First-principles data

Calculations on As4LaRu4Y (C2/m, #12) with MACE-MPA-0 (machine-learned potential) (remark: without LO-TO splitting) yield a top optical phonon of 253 cm⁻¹.
With PET-MAD-S 1.6 (machine-learned potential), we obtain for NaCl-type CHf (+2% uniaxial strain along [001], other dimensions held) (remark: without LO-TO splitting) a top optical phonon of 417 cm⁻¹.
Calculations on HfZr (Pm-3m, #221) with DFT (PBEsol) (remark: without LO-TO splitting) yield a top optical phonon of 160 cm⁻¹.
With GFN1-xTB (tight binding), we obtain for Be4Se3S (P-43m) (remark: without LO-TO splitting) a top optical phonon of 637 cm⁻¹.
Calculations on CrSb (P6_3/mmc, #194) (on the lattice of TiSb) with DFT (PBE) (remark: without LO-TO splitting) yield a top optical phonon of 208 cm⁻¹.
Calculations on Pb2SeTe (P4/mmm, #123) with DFT (PBEsol) (remark: without LO-TO splitting) yield a top optical phonon of 87 cm⁻¹.
With PET-OMat-S (machine-learned potential), we obtain for O9ReW2 (Cmmm, #65) (remark: without LO-TO splitting) a top optical phonon of 972 cm⁻¹.
Calculations on BaPbS2 (R-3m, #166) with SevenNet-0 (machine-learned potential) (remark: without LO-TO splitting) yield a top optical phonon of 230 cm⁻¹.
Calculations on L12 Al3Ta (on the lattice of TaIr3) with DFT (PBE) (remark: without LO-TO splitting) yield a top optical phonon of 362 cm⁻¹.
Calculations on NiP (P63/mmc) (on the lattice of NiAs) with MACE-MPA-0 (machine-learned potential) (remark: without LO-TO splitting) yield a top optical phonon of 247 cm⁻¹.
With GFN1-xTB (tight binding), we obtain for HgPb3Te4 (R-3m, #166) (remark: without LO-TO splitting) a top optical phonon of 174 cm⁻¹.
With DFT (PBEsol), we obtain for perovskite BaZrS3 (Pnma) (+1% biaxial strain in the (100) plane) (remark: without LO-TO splitting) a top optical phonon of 360 cm⁻¹.
With DFT-LDA, we obtain for rhombohedral AlLaO3 (R-3c, #167) (remark: without LO-TO splitting) a top optical phonon of 778 cm⁻¹.
With MACE-MPA-0+D3(BJ) (machine-learned potential), we obtain for aktashite (As4Cu6Hg3S12) (-1.5% uniaxial strain along [0001]) (remark: without LO-TO splitting) a top optical phonon of 355 cm⁻¹.
Calculations on HgPbTe2 (R-3m, #166) with PET-OMAD-S (machine-learned potential) (remark: without LO-TO splitting) yield a top optical phonon of 120 cm⁻¹.
Calculations on BiInPbTe4 (I-4m2, #119) with MACE-MPA-0 (machine-learned potential) (remark: without LO-TO splitting) yield a top optical phonon of 143 cm⁻¹.